compound; space group; theory; shear modulus μ [GPa]; Young's modulus (Y) [GPa]
niobium vanadium phosphide NbVP; Pnma; DFT-r2SCAN; 122; 311
magnesium thiogallate; I-4; r²SCAN+rVV10; 24; 62